DFT results

1. KSi₂N₃ (Cmc2₁), T = 300 K: DFT (r2SCAN) lattice thermal conductivity 44 W/(m K), isotopically pure lattice thermal conductivity 45 W/(m K), lattice thermal conductivity in 100 nm grains 19 W/(m K), lattice thermal diffusivity 19 mm²/s, isochoric heat capacity 2.30 MJ/(m³ K), heat capacity weighted anharmonic linewidth percent of frequency 0.38
2. CrSbSe₃ (P2₁/m), T = 600 K: r2SCAN+rVV10 lattice thermal conductivity 2.4 W/(m K), isotopically pure lattice thermal conductivity 2.5 W/(m K), lattice thermal conductivity in 100 nm grains 1.7 W/(m K), lattice thermal diffusivity 1.4 mm²/s, isochoric heat capacity 1.69 MJ/(m³ K), heat capacity weighted anharmonic linewidth percent of frequency 2.5
3. columbite-type MgNb₂O₆, T = 300 K: DFT (r2SCAN) lattice thermal conductivity (a) 5.3 W/(m K), lattice thermal conductivity (b) 5.0 W/(m K), lattice thermal conductivity (c) 8.2 W/(m K)
4. CuPtGaO₄ (Imma), T = 300 K: DFT (r2SCAN) lattice thermal conductivity 7.3 W/(m K), isotopically pure lattice thermal conductivity 7.3 W/(m K), lattice thermal conductivity in 100 nm grains 4.6 W/(m K), lattice thermal diffusivity 2.5 mm²/s, isochoric heat capacity 2.90 MJ/(m³ K), heat capacity weighted anharmonic linewidth percent of frequency 2.3
5. Sr₂PdIrO₆ (C2/m), T = 600 K: DFT (r2SCAN) lattice thermal conductivity 3.2 W/(m K), isotopically pure lattice thermal conductivity 3.2 W/(m K), lattice thermal conductivity in 100 nm grains 2.4 W/(m K), lattice thermal diffusivity 1.1 mm²/s, isochoric heat capacity 2.87 MJ/(m³ K), heat capacity weighted anharmonic linewidth percent of frequency 4.8
6. Cu2GaCrO4 (P-3m1), at 300 K: r2SCAN+U lattice thermal conductivity (a) 33 W/(m K), lattice thermal conductivity (b) 33 W/(m K), lattice thermal conductivity (c) 54 W/(m K)
7. GaSb3(PO4)6 (R3), at 300 K: DFT (r2SCAN) lattice thermal conductivity (a) 2.3 W/(m K), lattice thermal conductivity (b) 2.3 W/(m K), lattice thermal conductivity (c) 2.0 W/(m K)
8. rutile SnO₂ (P4₂/mnm), T = 300 K: DFT (r2SCAN) lattice thermal conductivity (a) 39 W/(m K), lattice thermal conductivity (b) 39 W/(m K), lattice thermal conductivity (c) 59 W/(m K) [experiment: thermal conductivity 55 W/(m K) (rutile, in the basal plane), thermal conductivity 51.4 W/(m K) (tetragonal, single crystal, along c, 298 K, laser flash)]
9. NbS₂Cl₂ (C2/m), T = 600 K: r2SCAN+rVV10 lattice thermal conductivity (a) 3.6 W/(m K), lattice thermal conductivity (b) 5.6 W/(m K), lattice thermal conductivity (c) 0.96 W/(m K)
10. SnSiF6 (C2/c), at 300 K: DFT (r2SCAN) lattice thermal conductivity (a) 1.2 W/(m K), lattice thermal conductivity (b) 0.83 W/(m K), lattice thermal conductivity (c) 1.1 W/(m K)
11. Y₃NS₃ (Pnma), T = 600 K: DFT (r2SCAN) lattice thermal conductivity 1.7 W/(m K), isotopically pure lattice thermal conductivity 1.7 W/(m K), lattice thermal conductivity in 100 nm grains 1.5 W/(m K), lattice thermal diffusivity 0.90 mm²/s, isochoric heat capacity 1.91 MJ/(m³ K), heat capacity weighted anharmonic linewidth percent of frequency 3.3
12. ordered Mg₀.₁₂₅Zn₀.₈₇₅O (Cm), T = 300 K: DFT (r2SCAN) lattice thermal conductivity (a) 28 W/(m K), lattice thermal conductivity (b) 26 W/(m K), lattice thermal conductivity (c) 28 W/(m K)
13. SrMnP₂O₇ (P2₁/c), T = 600 K: r2SCAN+U lattice thermal conductivity (a) 1.4 W/(m K), lattice thermal conductivity (b) 1.5 W/(m K), lattice thermal conductivity (c) 1.1 W/(m K)
14. PbFCl-type BiOBr, T = 600 K: r2SCAN+rVV10 lattice thermal conductivity (a) 2.3 W/(m K), lattice thermal conductivity (b) 2.3 W/(m K)
15. Rb₂NaVOF₅ (I4mm), T = 300 K: r2SCAN+U lattice thermal conductivity 1.9 W/(m K), isotopically pure lattice thermal conductivity 2.0 W/(m K), lattice thermal conductivity in 100 nm grains 1.5 W/(m K), lattice thermal diffusivity 0.81 mm²/s, isochoric heat capacity 2.40 MJ/(m³ K), heat capacity weighted anharmonic linewidth percent of frequency 4.5
16. MgHfNi₂Bi₂ (I-42d), T = 300 K: DFT (r2SCAN) lattice thermal conductivity (a) 7.6 W/(m K), lattice thermal conductivity (b) 7.6 W/(m K), lattice thermal conductivity (c) 6.7 W/(m K)